Calculated properties

Sc8ZrN6 (R-3) / r²SCAN+rVV10 / particle elongation (Gibbs–Wulff construction): 1 / equilibrium morphology flatness: 1.137 / average surface energy γ_avg of the Wulff particle: 1.63 J m⁻² / formation energy of a 5 nm nanoparticle: -1.589 eV per atom
Ti5Bi4 (I4/m) / DFT-r2SCAN / particle elongation (Gibbs–Wulff construction): 2.63 / equilibrium morphology flatness: 1 / surface area fraction of the dominant form on the equilibrium crystal shape: 77.9 % / average surface energy γ_avg of the Wulff particle: 0.50 J m⁻² / formation energy of a 5 nm nanoparticle: -0.145 eV per atom / sphericity of the Wulff shape: 0.78
WC-type HfS / DFT-r2SCAN / particle elongation (Gibbs–Wulff construction): 1 / equilibrium morphology flatness: 1.07 / surface area fraction of the dominant form on the equilibrium crystal shape: 34 % / average surface energy γ_avg of the Wulff particle: 1.764 J m⁻² / formation energy of a 5 nm nanoparticle: -1.453 eV per atom / sphericity of the Wulff shape: 0.96
Ti2NbBi (P4/mmm) / DFT-r2SCAN / particle elongation (Gibbs–Wulff construction): 1 / equilibrium morphology flatness: 1.224 / surface area fraction of the dominant form on the equilibrium crystal shape: 48 % / average surface energy γ_avg of the Wulff particle: 1.24 J m⁻² / formation energy of a 5 nm nanoparticle: 0.033 eV per atom / sphericity of the Wulff shape: 0.88
Ca3Ga2O6 (I4/mmm) / DFT-r2SCAN / particle elongation (Gibbs–Wulff construction): 1.21 / equilibrium morphology flatness: 1 / surface area fraction of the dominant form on the equilibrium crystal shape: 62 % / average surface energy γ_avg of the Wulff particle: 0.94 J m⁻² / formation energy of a 5 nm nanoparticle: -2.582 eV per atom / sphericity of the Wulff shape: 0.89
SrAl4O7 (C2/c) / DFT-r2SCAN / particle elongation (Gibbs–Wulff construction): 1.16 / equilibrium morphology flatness: 1.094 / surface area fraction of the dominant form on the equilibrium crystal shape: 30 % / average surface energy γ_avg of the Wulff particle: 1.37 J m⁻² / formation energy of a 5 nm nanoparticle: -3.173 eV per atom / sphericity of the Wulff shape: 0.93
Ta3O8 (Pmma) / DFT-r2SCAN / particle elongation (Gibbs–Wulff construction): 1.22 / equilibrium morphology flatness: 1.06 / surface area fraction of the dominant form on the equilibrium crystal shape: 50 % / average surface energy γ_avg of the Wulff particle: 0.724 J m⁻² / formation energy of a 5 nm nanoparticle: -2.777 eV per atom / sphericity of the Wulff shape: 0.87
MgRh3In3 (R-3m) / r²SCAN+rVV10 / particle elongation (Gibbs–Wulff construction): 1.06 / equilibrium morphology flatness: 1 / average surface energy γ_avg of the Wulff particle: 1.495 J m⁻² / formation energy of a 5 nm nanoparticle: -0.306 eV per atom / sphericity of the Wulff shape: 0.93
TiTa4S10 (R3m) / DFT-r2SCAN / particle elongation (Gibbs–Wulff construction): 1 / surface area fraction of the dominant form on the equilibrium crystal shape: 88 %
Sc3GeSe2 (Immm) / r²SCAN+rVV10 / particle elongation (Gibbs–Wulff construction): 1.02 / equilibrium morphology flatness: 1.051 / average surface energy γ_avg of the Wulff particle: 0.86 J m⁻² / formation energy of a 5 nm nanoparticle: -1.469 eV per atom / sphericity of the Wulff shape: 0.83
double perovskite Ba2MnMoO6 (Fm-3m) / r²SCAN+U / particle elongation (Gibbs–Wulff construction): 1 / equilibrium morphology flatness: 1 / average surface energy γ_avg of the Wulff particle: 0.96 J m⁻² / formation energy of a 5 nm nanoparticle: -2.554 eV per atom
Mg2PtAl (P63/mmc) / r²SCAN+rVV10 / particle elongation (Gibbs–Wulff construction): 1 / equilibrium morphology flatness: 1.3 / surface area fraction of the dominant form on the equilibrium crystal shape: 26 % / average surface energy γ_avg of the Wulff particle: 1.363 J m⁻² / formation energy of a 5 nm nanoparticle: -0.541 eV per atom / sphericity of the Wulff shape: 0.95